Compound & Case & Theory & Remark & Distance from the Cr atom to its nearest neighbour, O (charge -2) [Å] & Displacement of the Cr atom from the lattice site (charge -2) [Å] & Distance from the Cr atom to its nearest neighbour, O (charge -4) [Å] & Displacement of the Cr atom from the lattice site (charge -4) [Å] \\
\hline
zircon (ZrSiO$_4$) & Cr at the Zr position & DD-RSH-CAM & this charge state isn't settled & 2.16 & 0.01 & 2.14 & 0.04 \\